Simulation summary

- Ge3Ti2Zn (Amm2, no. 38), (100) biaxial strain, ε = -1%: HSE density of states within about 0.2 eV of the Fermi level 0.363 states/eV per atom, energy relative to the unstrained cell 2.242 meV/atom, mean in-plane stress, positive in tension -2.343 GPa